Calculated properties

YCu6Al6 [Immm], (112) surface
functional: r2SCAN
surface energy γ: 1.71 J/m2

Ti2TaPt5 [P4/mmm]
functional: r2SCAN
modulus of rigidity (G): 111 GPa
Young's modulus: 291 GPa

ZnAlAsSe [Pmn2_1]
functional: DD-r2SCANH with spin-orbit coupling
theoretical VBM–CBM gap: 2.78 eV

Pt2InSe3 [P-3m1]
functional: HSE06
theoretical VBM–CBM gap: 0.00 eV

Ba2Cu3VS6 [C2/c]
functional: r2SCAN
net magnetization: 0.00 μ_B/atom

CaMg7Zn56O64 [Cm]
functional: r2SCAN
ΔE_f: -1.79 eV atom⁻¹

ordered Hf0.2Zr0.8N [I4/m]
functional: r2SCAN
remark: 100% if the elements aren't told apart
dominant facet family's share of the equilibrium crystal shape (ECS) area: 67 %

La3MgO [Pm-3m], (111)-oriented surface
functional: r2SCAN
work function Φ: 3.17 eV

AgTaWO6 [R3]
functional: r2SCAN
modulus of rigidity (G): 27 GPa
Young's modulus: 75 GPa

B16SbAs8P7 [I-4]
functional: r2SCANh
ΔE_f: -0.23 eV atom⁻¹

Th2CBr3 [C2/m]
functional: r2SCAN+rVV10
ΔE_f: -1.53 eV atom⁻¹

CeNi4Zn [P-6m2]
functional: r2SCAN
remark: the magnetic order is undecided
net magnetization: 0.03 μ_B/atom

Cu3AsTe4 [I-42m], (102) surface
functional: r2SCAN
surface energy γ: 0.30 J/m2

Rh2Bi3 [P63/mmc], (10-10) surface, slab: large
functional: RPBE
RPBE E_ad(OOH): 3.67 eV

BiSbSi2Te6 [R3], orbitals: Bi Sb Si Te
functional: r2SCAN+rVV10
relative Sb-p weight at the conduction band edge of the isolated layer: 22 %
monolayer CBM Si(s) fraction: 6 %
relative Si-p weight at the conduction band edge of the isolated layer: 10 %
monolayer CBM Te(s) fraction: 17 %
relative Te-p weight at the conduction band edge of the isolated layer: 20 %

KAuGa3 [I4mm]
functional: r2SCAN+rVV10
average volume per atom: 21.3 Å3/atom

spinel Y2MgTe4
functional: HSE06
theoretical direct gap E_g^dir: 1.30 eV
theoretical band gap including spin-orbit coupling: 0.99 eV

ScCoNiSn [F-43m]
functional: r2SCAN
crystal density: 7.68 g/cm³
decomposition energy ΔE_d (compound minus competing phases): 20 meV atom⁻¹
energy of cohesion: 4.61 eV atom⁻¹
electronic density of states at the Fermi level N(E_F): 0.22 per eV per atom

ScAlCO [P6_3mc]
functional: HSE06
net magnetization: 0.00 μ_B/atom

La3Ni4Al7 [C2/m]
functional: r2SCAN+rVV10
average volume per atom: 18.1 Å3/atom

Rh3Sb2 [P-6m2]
functional: r2SCAN
ΔE_f: -0.40 eV atom⁻¹

BiScSe3 [R3m]
functional: HSE06
theoretical direct gap E_g^dir: 1.51 eV
theoretical band gap including spin-orbit coupling: 0.51 eV

LiMn3O6 [Cm]
functional: r2SCAN
average volume per atom: 9.5 Å3/atom

rocksalt ZrSe [Fm-3m], spin-paired calculation
functional: r2SCAN
crystal density: 6.89 g/cm³
energy of cohesion: 5.27 eV atom⁻¹
electronic density of states at the Fermi level N(E_F): 0.77 per eV per atom